Calculated properties

- single Pd atom on free-standing monolayer 1H-WSe₂ with a V_WSe6 vacancy complex (one W and its six Se neighbours missing): HSE06+rVV10 on r2SCAN+rVV10 geometries (remark: the same calculation in r2SCAN+rVV10 missed its lab check; the empty opening is metastable) maximum binding energy over all sites, relative to the free atom (positive = bound) 4.52 eV, transition-state energy for penetration relative to the free atom -4.47 eV, energy at the global minimum site vs. adatom on the pristine sheet -2.63 eV, E_TS for penetration vs. adatom on the pristine sheet -2.59 eV
- methylated amorphous SiO2 (a model of SiOCH), with 2.8 Si-CH3 and 1.4 OH per nm², reaction SiMe3(NHSiMe3) → hmds* + H* (by N-H scission, opening one of the surface's Si-O bonds; SiMe3(NHSiMe3) = hexamethyldisilazane), 1.45 nm² cell, gas at 10 Pa: transition-state theory on rev-vdW-DF2//r2SCAN+rVV10 (remark: this method missed its lab check on sticking probabilities; a higher saddle may lie on the way; one patch of a glass that a learned potential made; the product can fall back, so it assumes a further step that takes 1 s; the saddle may be that of another motion; the slab may have a lower form; with estimated vibrations) log10 of the net rate per site in s⁻¹ at 150 °C, ignoring competing reactions -29.6, log10 of the net rate per site in s⁻¹ at 250 °C, ignoring competing reactions -27.1, log10 of the net rate per site in s⁻¹ at 350 °C, ignoring competing reactions -25.3, log10 of the net rate per site in s⁻¹ at 450 °C, ignoring competing reactions -24.1